{"compound": "(101) surface of α-cristobalite SiO2 with 4.9 Q³ silanols/nm²", "system": "band of the bend of CH bonded to two C and Hf (mixed with the C-C stretch of CH bonded to two C and Hf; the highest in wavenumber of 6 such; 2 modes per cell) at the reacting site after the step O-H* + HfCp(NMe2)3 → O-Hf(C5H5)(NMe2)2* + HNMe2, slab model with a cell area of 1.6 nm²", "method": "r²SCAN+rVV10", "remark": "the product may have lower forms", "proportion of the band due to the named motion [%]": 48}
{"compound": "clean silicon (100) surface with p(2×2) dimer buckling", "system": "band of the rock of CH3 bonded to C (mixed with the C-C stretch of CH3 bonded to C; N-C stretch of CH3 bonded to N; the 3rd highest in wavenumber of 4 such; 2 modes per cell) at the reacting site after the step Hf(NEtMe)4 → Hf(NEtMe)3* + NEtMe*, slab model with a cell area of 1.2 nm²", "method": "r²SCAN+rVV10", "remark": "the product may have lower forms", "proportion of the band due to the named motion [%]": 24}